DFT results

formula, space group, system, functional, result
Ru, "P63/mmc, no. 194", "under a constant hydrostatic tension of 2 GPa, in tension along [0001], other stresses relaxed, stress and strain counted from the hydrostatic state", DFT-r2SCAN, length of the most stretched Ru–Ru bond at 0% tensile strain 2.646 angstrom; length of the most stretched Ru–Ru bond at 1% tensile strain 2.661 angstrom; length of the most stretched Ru–Ru bond at 2.5% tensile strain 2.684 angstrom; length of the most stretched Ru–Ru bond at 5% tensile strain 2.724 angstrom
AlRu, "Pm-3m, no. 221", "in shear on (110) along [1-10], other stresses relaxed", DFT-r2SCAN, interatomic distance of the Ru-Ru neighbours stretched most by the load at 0% strain in shear 2.981 angstrom; interatomic distance of the Ru-Ru neighbours stretched most by the load at 1.4% strain in shear 3.002 angstrom; interatomic distance of the Ru-Ru neighbours stretched most by the load at 3.5% strain in shear 3.035 angstrom; interatomic distance of the Ru-Ru neighbours stretched most by the load at 7% strain in shear 3.092 angstrom; interatomic distance of the Ru-Ru neighbours stretched most by the load at 10.5% strain in shear 3.153 angstrom; interatomic distance of the Ru-Ru neighbours stretched most by the load at 14% strain in shear 3.218 angstrom